{"formula": "hydroxylated monoclinic HfO2(-111) with 2.3 terminal and 2.3 bridging OH/nm²", "case": "reaction O-Hf(NMe2)3* + O → O-Hf(NMe2)2(NMeCH2)* + OH (hydrogen abstraction by a radical; following O-H* + Hf(NMe2)4 → O-Hf(NMe2)3* + HNMe2; the grafted Hf is bonded to two O of the surface), surface supercell of 1.31 nm²", "xc": "RPBE//r2SCAN+rVV10", "remark": "not checked against measurements", "E(separated products) − E(separated reactants) [eV]": -0.81, "reaction energy from separated reactants to separated products, best site found [eV]": -1.01}
{"formula": "ZrO2:Ba (6.25 cat%) in the monoclinic P21/c phase with compensating V_O on 3.12% of sites", "case": "εxx = εyy = +2% referred to the polar phase's (111) plane, this phase's own lowest-energy orientation, one SQS realization, Zr30Ba2O62", "xc": "GGA-PBEsol", "remark": "not checked against measurements", "shortest edge length of the pseudo-cubic unit cell [Å]": 4.984, "intermediate axis length of the pseudocubic unit cell [Å]": 5.174, "largest of the three pseudocubic cell lengths [Å]": 5.356}
{"formula": "4H-SiC", "case": "B_i, 4H phase, 1 × 10^20 cm^-3 of defects with charge +1, ignoring phonon scattering by free carriers", "xc": "HSE06 (partly with r2SCAN force constants) + T-matrix and Boltzmann transport", "remark": "the same calculation in r2SCAN missed its lab check on dopants that give free carriers; the defect's scattering is probably a little low; from a small supercell, whose images affect the defect strongly", "mean defect-induced phonon scattering rate at 2 THz [ns⁻¹]": 0.072, "mean defect-induced phonon scattering rate at 3 THz [ns⁻¹]": 0.45, "mean defect-induced phonon scattering rate at 4 THz [ns⁻¹]": 2.0, "mean defect-induced phonon scattering rate at 6 THz [ns⁻¹]": 57, "mean defect-induced phonon scattering rate at 8 THz [ns⁻¹]": 99, "mean defect-induced phonon scattering rate at 12 THz [ns⁻¹]": 100}
{"formula": "decomposition of surface-bound SiHF3 to surface-bound SiHF2 and fluorine adatom on Mo(111)", "xc": "non-spin-polarized r2SCAN+rVV10//rev-vdW-DF2", "remark": "the same calculation in rev-vdW-DF2 missed its lab check; these minima needn't be the lowest", "forward activation energy from the local minimum immediately preceding the transition state [eV]": 0.099, "barrier of the reverse reaction from the nearest minimum on the product side of the transition state [eV]": 1.338}
{"formula": "NiSi", "sg": "Pnma", "case": "Mo impurity, chemical potentials bounded by the elemental phases or spontaneous vacancy formation, competing compounds not considered", "xc": "PBEsol on r2SCAN geometries", "remark": "the same calculation in r2SCAN missed its lab check", "equilibrium activation energy for diffusion by the Ni vacancy mechanism, relative to its most stable site (Ni-rich limit) [eV]": 3.95, "activation energy for Ni-vacancy-mediated diffusion at equilibrium under Si-rich conditions, referenced to the most stable site [eV]": 2.77}
{"formula": "rearranged amorphous Si3N4 with F and NH", "case": "recoil ejection of NH from the surface, 8.585 eV of recoil energy imparted along the outward normal to the entire NH moiety, attached via 2 N–Si bonds with its N lying 0.68 Å beneath the topmost atom, 1.16 nm² simulation cell, 0 K, single run", "xc": "r2SCAN molecular dynamics", "remark": "a learned potential made the glass", "NH displacement along the outward normal at t = 5.41 fs [Å]": 0.53, "NH displacement along the outward normal at t = 12.38 fs [Å]": 1.03, "NH displacement along the outward normal at t = 25.77 fs [Å]": 1.54, "NH displacement along the outward normal at t = 45.09 fs [Å]": 2.02, "NH displacement along the outward normal at t = 74.13 fs [Å]": 2.52, "NH displacement along the outward normal at t = 109.61 fs [Å]": 3.01}
{"formula": "CHNH2(ads) → CNH2(ads) + H(ads) on Al-terminated Al3Ti(110)", "xc": "harmonic transition-state theory on RPBE//rev-vdW-DF2", "log10(kf/s⁻¹) at 200 °C": 7.5, "log10(kf/s⁻¹) at 300 °C": 8.5, "log10(kf/s⁻¹) at 400 °C": 9.3, "log₁₀(k_−1/s⁻¹), reverse step, per site with θ = 1 for each reacting adsorbate, T = 300 °C": 10.5}
{"formula": "freestanding (100)-oriented Hf0.5Zr0.5O2 thin film 6 cation layers thick, cut from the ferroelectric orthorhombic Pca2_1 phase", "case": "polarization along the c axis, alternating Hf/Zr layers, coverage of 1 NH3 per 26 Å² on each surface", "xc": "r2SCAN+rVV10", "remark": "not checked against measurements", "vertical distance from cation layer 1 to cation layer 2, counted from the surface with positive bound charge [Å]": 2.629, "vertical distance from cation layer 2 to cation layer 3, counted from the surface with positive bound charge [Å]": 2.634, "vertical distance from cation layer 3 to cation layer 4, counted from the surface with positive bound charge [Å]": 2.632, "vertical distance from cation layer 4 to cation layer 5, counted from the surface with positive bound charge [Å]": 2.636, "vertical distance from cation layer 5 to cation layer 6, counted from the surface with positive bound charge [Å]": 2.627}
{"formula": "neutral Ga atom interacting with a neutral Hf atom in vacuum", "case": "most stable electronic state found, E = 0 for the dissociated atoms", "xc": "scalar-relativistic ωB97M-V", "remark": "not checked against measurements", "E_int at R = 0.35 Å [eV]": 7838.3, "E_int at R = 0.4 Å [eV]": 5280.4, "E_int at R = 0.45 Å [eV]": 3690.3, "E_int at R = 0.5 Å [eV]": 2649.2, "E_int at R = 0.6 Å [eV]": 1417.9, "E_int at R = 0.7 Å [eV]": 773.3}
{"formula": "pristine (111) facet of Rh", "case": "ordered monolayer of the thiol C18H38S (R-SH → RS* + ½ H2, R = octadecyl), grafting density 4.6 molecules/nm², 2 per simulation cell", "xc": "r2SCAN+rVV10 on rev-vdW-DF2 geometries", "remark": "not checked against measurements", "ΔE_rxn per molecule (vs uncoated surface + gas, negative if favourable) [eV]": -3.62, "substrate work function before coating [eV]": 5.25}
{"formula": "SiMe3(OMe) adsorbed on bare Si(100), with buckled dimers (p(2×2))", "case": "coverage 0.85 per nm², reacted: split into SiC3H9O (on Si) and CH3 (on Si), 1 C-O bond opened", "xc": "rev-vdW-DF2//r2SCAN+rVV10", "remark": "the same calculation in r2SCAN+rVV10 missed its lab check; other products may be lower", "reactive adsorption energy relative to the gas-phase molecule (negative = exothermic) [eV]": -3.94}
{"formula": "AlCl3 + bare siloxane-terminated α-quartz SiO2(0001) system", "case": "adsorbed without dissociation, 0.70/nm²", "xc": "RPBE-D3//r2SCAN+rVV10", "remark": "not checked against measurements; counts from the monomer, though the vapour can be largely dimers", "energy of adsorption, negative when adsorption is favorable [eV]": -0.56}